At the harmonic transition-state theory on rev-vdW-DF2 level, the reaction Al(CH2CHCH2)I2* → AlI2* + CH2CHCH2* on Al-terminated NiAl(100) (remark: this method missed its lab check on barriers) shows a log10 of the forward rate constant in s⁻¹ at 200 °C of 8.1, a log10 of the forward rate constant in s⁻¹ at 300 °C of 8.9, a log10 of the forward rate constant in s⁻¹ at 400 °C of 9.4 and a log₁₀ of the surface reaction probability per collision from the gas phase at 300 °C of 0.0.
According to harmonic transition-state theory on optB88-vdW//rev-vdW-DF2, the reaction Ru(hfac)2(CO)2* → Ru(hfac)2(CO)* + CO* on Ru(0001) precovered with 13.2 Al per nm² (1.59 nm² cell, hfac: hexafluoroacetylacetonate) (remark: the same calculation in rev-vdW-DF2 missed its lab check on clean surfaces' barriers; the surface itself rearranges; an adsorbed state may be short-lived; the search may have missed a lower arrangement of the layer; may be too fast, as any rise to the separated fragments isn't counted) has a log10 of the forward rate constant in s⁻¹ at 200 °C of 9.7, a log10 of the forward rate constant in s⁻¹ at 300 °C of 10.2 and a log10 of the forward rate constant in s⁻¹ at 400 °C of 10.5.